{"formula": "CoPd2Ni", "sg": "P4/mmm", "xc": "DFT-PBEsol", "density [g cm⁻³]": 10.83, "mean nearest-neighbour (NN) spacing [Å]": 2.597, "lattice parameter along the a axis [Å]": 3.759, "c-axis length [Å]": 3.585, "average of the 12 shortest interatomic distances from the Pd site [Å]": 2.618}